Within rev-vdW-DF2, the bond scission of adsorbed CCHCHCHC(C)CHC that gives CCHC(C)CHCCHC* and H* on ruthenium (10-11) is found to have a d(C–H) at the transition state for the bond being cleaved of 1.53 Å, a TS imaginary mode frequency with a frozen slab (absolute value) of 894 cm⁻¹, a Bader charge on the adsorbate in the transition state (net) of -1.93 e and a ΔZPE‡ (forward) of -0.17 eV.